DFT results

crystal  symmetry  system  method  remark  result
monoclinic HfO2  P21/c  La on Hf's site next to interstitial Cu, in its lowest form at each charge  DD-r²SCAN  the supercell may bias an open shell's anisotropy; not checked against measurements  lowest principal value of the elastic dipole (positive if it expands the crystal) (charge +1, Fermi level at the valence band top) 21.2 eV; middle principal value of the elastic dipole (positive if it expands the crystal) (charge +1, Fermi level at the valence band top) 24.2 eV; highest principal value of the elastic dipole (positive if it expands the crystal) (charge +1, Fermi level at the valence band top) 36.6 eV
aluminum nitride  -  hafnium–titanium complex (Hf_Al–Ti_Al), in its lowest form at each charge  r²SCAN  not checked against measurements  lowest principal value of the elastic dipole (positive if it expands the crystal) (charge +1, Fermi level at the valence band top) 12.7 eV; middle principal value of the elastic dipole (positive if it expands the crystal) (charge +1, Fermi level at the valence band top) 16.9 eV; highest principal value of the elastic dipole (positive if it expands the crystal) (charge +1, Fermi level at the valence band top) 17.9 eV
4H-SiC  P63mc  Sc on Si's site next to interstitial F, in its lowest form at each charge  r²SCAN  not checked against measurements  lowest principal value of the elastic dipole (positive if it expands the crystal) (charge 0) 24.4 eV; middle principal value of the elastic dipole (positive if it expands the crystal) (charge 0) 24.6 eV; highest principal value of the elastic dipole (positive if it expands the crystal) (charge 0) 35.3 eV